Computed values

CsKAgNbS4 (space group I-4) | r2SCAN+rVV10 | calculated density 3.55 g cm⁻³ | energy relative to competing phases 55 meV per atom | E_coh 4.12 eV atom⁻¹
Sc6AsTe7I7 (space group R32) | r2SCAN+D4 | calculated density 4.76 g cm⁻³
Cs3ICl2 (space group P4/mmm) | r2SCAN+rVV10 | calculated density 4.33 g cm⁻³ | energy relative to competing phases 20 meV per atom | E_coh 3.21 eV atom⁻¹
Ta4PtC3 (space group P6_3/mmc) | r2SCAN | calculated density 15.66 g cm⁻³ | energy relative to competing phases 40 meV per atom | E_coh 8.20 eV atom⁻¹ | DOS at the Fermi level 0.31 per eV per atom
Mg10Ni3Pt27 (space group I4/m) | r2SCAN | calculated density 15.82 g cm⁻³ | energy relative to competing phases 30 meV per atom | E_coh 5.18 eV atom⁻¹ | DOS at the Fermi level 0.77 per eV per atom
Pd2In3Sn (space group Pn-3m) | r2SCAN | calculated density 8.54 g cm⁻³ | energy relative to competing phases 5 meV per atom | E_coh 3.56 eV atom⁻¹ | DOS at the Fermi level 0.35 per eV per atom
Cs2Nb3Sb3 (space group P-6m2) | r2SCAN+rVV10 | calculated density 5.55 g cm⁻³ | energy relative to competing phases 147 meV per atom | E_coh 4.14 eV atom⁻¹ | DOS at the Fermi level 0.49 per eV per atom
YCuThTe4 (space group P2/m) | r2SCAN+D4 | calculated density 6.43 g cm⁻³ | energy relative to competing phases 62 meV per atom